First-principles data

formula; system; theory; remark; result
the reaction NH3* → NH2* + H* on Co(0001); -; harmonic transition-state theory on optB88-vdW//rev-vdW-DF2; the same calculation in rev-vdW-DF2 missed its lab check on barriers; "base-10 logarithm of the forward reaction rate constant in s⁻¹ at 200 °C 1.6; base-10 logarithm of the forward reaction rate constant in s⁻¹ at 300 °C 3.5; base-10 logarithm of the forward reaction rate constant in s⁻¹ at 400 °C 4.8; common logarithm of the rate constant of the back reaction in s⁻¹ per site, at 300 °C and unit coverages 2.8; log10 of the reactive sticking coefficient at 300 °C -4.7"
the reaction Al(N(CH3)2)3* → Al(N(CH3)2)2* + N(CH3)2* on Al/Ni-terminated NiAl(110); -; harmonic transition-state theory on r2SCAN+rVV10//rev-vdW-DF2; the same calculation in rev-vdW-DF2 missed its lab check on barriers; "base-10 logarithm of the forward reaction rate constant in s⁻¹ at 200 °C 5.5; base-10 logarithm of the forward reaction rate constant in s⁻¹ at 300 °C 6.8; base-10 logarithm of the forward reaction rate constant in s⁻¹ at 400 °C 7.8; common logarithm of the rate constant of the back reaction in s⁻¹ per site, at 300 °C and unit coverages 9.6; log10 of the reactive sticking coefficient at 300 °C 0.0"
CH2CH(O)CHC* + O* -> CHCH(O)CHC* + OH* on Ir (111); -; harmonic transition-state theory on r2SCAN+rVV10//rev-vdW-DF2; "the same calculation in rev-vdW-DF2 missed its lab check on barriers; a much lower path may exist"; "200 °C forward rate constant per site at unit coverages, log10(k/s⁻¹) -3.1; 300 °C forward rate constant per site at unit coverages, log10(k/s⁻¹) -0.3; 400 °C forward rate constant per site at unit coverages, log10(k/s⁻¹) 1.7; common logarithm of the rate constant of the back reaction in s⁻¹ per site, at 300 °C and unit coverages 4.7"
MoO(OH)Cl2* → MoO2Cl2* + H* on the Si-terminated (10-11) surface of hexagonal MoSi2; -; harmonic transition-state theory on rev-vdW-DF2; this method missed its lab check on barriers; "base-10 logarithm of the forward reaction rate constant in s⁻¹ at 200 °C 7.6; base-10 logarithm of the forward reaction rate constant in s⁻¹ at 300 °C 8.5; base-10 logarithm of the forward reaction rate constant in s⁻¹ at 400 °C 9.2; common logarithm of the rate constant of the back reaction in s⁻¹ per site, at 300 °C and unit coverages 1.7"
*CH2C(CH)O → *CHC(CH)O + *H over Ru(10-15); -; harmonic transition-state theory on rev-vdW-DF2; this method missed its lab check on barriers; "base-10 logarithm of the forward reaction rate constant in s⁻¹ at 200 °C 5.9; base-10 logarithm of the forward reaction rate constant in s⁻¹ at 300 °C 7.2; base-10 logarithm of the forward reaction rate constant in s⁻¹ at 400 °C 8.1; common logarithm of the rate constant of the back reaction in s⁻¹ per site, at 300 °C and unit coverages 6.9"
MoO2F2* dissociation to MoO2F* + F* on H/Mo(110) with 10.7 H atoms/nm²; in-plane cell area 1.12 nm²; harmonic transition-state theory on r2SCAN+rVV10//rev-vdW-DF2; "the same calculation in rev-vdW-DF2 missed its lab check on clean surfaces' barriers; may be too fast, as any rise to the separated fragments isn't counted"; "base-10 logarithm of the forward reaction rate constant in s⁻¹ at 200 °C 9.4; base-10 logarithm of the forward reaction rate constant in s⁻¹ at 300 °C 10.1; base-10 logarithm of the forward reaction rate constant in s⁻¹ at 400 °C 10.5; log10(s_r) at 300 °C, with s_r the reactive sticking coefficient without blocking by the layer 0.0"
decomposition of TiF4* to TiF3* + F* over silicon-terminated C54 TiSi2(111) with additional preadsorbed silicon (8.8 atoms/nm²); in-plane cell area 1.36 nm²; harmonic transition-state theory on rev-vdW-DF2; "this method missed its lab check on clean surfaces' barriers; DFT didn't follow the whole path; the saddle is mainly another motion than the bond's breaking"; "base-10 logarithm of the forward reaction rate constant in s⁻¹ at 200 °C 5.6; base-10 logarithm of the forward reaction rate constant in s⁻¹ at 300 °C 6.6; base-10 logarithm of the forward reaction rate constant in s⁻¹ at 400 °C 7.4; common logarithm of the rate constant of the back reaction in s⁻¹ per site, at 300 °C and unit coverages 6.7; log10 of the reactive sticking coefficient at 300 °C -6.6"
reaction Ta(N(CH3)2)3(NH)* → Ta(N(CH3)2)2(NH)* + N(CH3)2* on N-terminated ε-TaN(10-11); -; harmonic transition-state theory on optB88-vdW//rev-vdW-DF2; "the same calculation in rev-vdW-DF2 missed its lab check on barriers; no saddle was found on the path"; "base-10 logarithm of the forward reaction rate constant in s⁻¹ at 200 °C 9.3; base-10 logarithm of the forward reaction rate constant in s⁻¹ at 300 °C 10.2; base-10 logarithm of the forward reaction rate constant in s⁻¹ at 400 °C 10.8; common logarithm of the rate constant of the back reaction in s⁻¹ per site, at 300 °C and unit coverages 0.6"
elementary step Ti(C2H5)Cl3* + H* ⟶ TiCl3* + C2H6* on Al-terminated γ-phase TiAl(110); -; harmonic transition-state theory on RPBE//rev-vdW-DF2; a much lower path may exist; "200 °C forward rate constant per site at unit coverages, log10(k/s⁻¹) 1.8; 300 °C forward rate constant per site at unit coverages, log10(k/s⁻¹) 3.9; 400 °C forward rate constant per site at unit coverages, log10(k/s⁻¹) 5.4"
elementary step *AlH(N(CH3)3) → *Al(N(CH3)3) + *H on the Al/Co termination of CoAl(110); -; harmonic transition-state theory on r2SCAN+rVV10//rev-vdW-DF2; "the same calculation in rev-vdW-DF2 missed its lab check on barriers; the slab's lower magnetic state isn't used"; "base-10 logarithm of the forward reaction rate constant in s⁻¹ at 200 °C 13.0; base-10 logarithm of the forward reaction rate constant in s⁻¹ at 300 °C 13.0; base-10 logarithm of the forward reaction rate constant in s⁻¹ at 400 °C 13.1; common logarithm of the rate constant of the back reaction in s⁻¹ per site, at 300 °C and unit coverages 10.8"
elementary step Rh(CH3)(PF3)2* + H* → Rh(PF3)2* + CH4* on Al/Rh-terminated RhAl(110); -; harmonic transition-state theory on RPBE//rev-vdW-DF2; -; "200 °C forward rate constant per site at unit coverages, log10(k/s⁻¹) 9.1; 300 °C forward rate constant per site at unit coverages, log10(k/s⁻¹) 9.9; 400 °C forward rate constant per site at unit coverages, log10(k/s⁻¹) 10.4; common logarithm of the rate constant of the back reaction in s⁻¹ per site, at 300 °C and unit coverages -2.4"
*CFC(O)O → *CC(O)O + *F over Rh(211); -; harmonic transition-state theory on RPBE//rev-vdW-DF2; -; "base-10 logarithm of the forward reaction rate constant in s⁻¹ at 200 °C 8.2; base-10 logarithm of the forward reaction rate constant in s⁻¹ at 300 °C 9.1; base-10 logarithm of the forward reaction rate constant in s⁻¹ at 400 °C 9.8; common logarithm of the rate constant of the back reaction in s⁻¹ per site, at 300 °C and unit coverages -2.4"
dissociation of adsorbed CH3CH(CH3)NCHCNC(CH2)CH3 into adsorbed CH3CH(CH3)NCHC and CH3C(CH2)N on the Si-terminated NiSi2(111) surface; -; harmonic transition-state theory on optB88-vdW//rev-vdW-DF2; the same calculation in rev-vdW-DF2 missed its lab check on barriers; "base-10 logarithm of the forward reaction rate constant in s⁻¹ at 200 °C 3.0; base-10 logarithm of the forward reaction rate constant in s⁻¹ at 300 °C 4.7; base-10 logarithm of the forward reaction rate constant in s⁻¹ at 400 °C 6.0; common logarithm of the rate constant of the back reaction in s⁻¹ per site, at 300 °C and unit coverages 3.6"
reaction Ti(CH3CH(CH3)O)4(NH)* → Ti(CH3CH(CH3)OH)(CH3CH(CH3)O)3N* on N/Ti-terminated TiN(100); -; harmonic transition-state theory on rev-vdW-DF2; this method missed its lab check on barriers; "base-10 logarithm of the forward reaction rate constant in s⁻¹ at 200 °C -1.4; base-10 logarithm of the forward reaction rate constant in s⁻¹ at 300 °C 1.0; base-10 logarithm of the forward reaction rate constant in s⁻¹ at 400 °C 2.7; log10 of the reverse rate coefficient in s⁻¹ at 300 °C 12.1"
the reaction RuH(PF3)* → Ru(PF3)* + H* on Ru/Si-terminated CsCl-type RuSi(110); -; harmonic transition-state theory on RPBE//rev-vdW-DF2; -; "base-10 logarithm of the forward reaction rate constant in s⁻¹ at 200 °C 7.1; base-10 logarithm of the forward reaction rate constant in s⁻¹ at 300 °C 8.2; base-10 logarithm of the forward reaction rate constant in s⁻¹ at 400 °C 9.0; common logarithm of the rate constant of the back reaction in s⁻¹ per site, at 300 °C and unit coverages 11.7"
the reaction CH2CH* → CH2* + CH* on Si-terminated CoSi2(111); -; harmonic transition-state theory on rev-vdW-DF2; this method missed its lab check on barriers; "base-10 logarithm of the forward reaction rate constant in s⁻¹ at 200 °C -3.9; base-10 logarithm of the forward reaction rate constant in s⁻¹ at 300 °C -0.9; base-10 logarithm of the forward reaction rate constant in s⁻¹ at 400 °C 1.2; common logarithm of the rate constant of the back reaction in s⁻¹ per site, at 300 °C and unit coverages 6.7"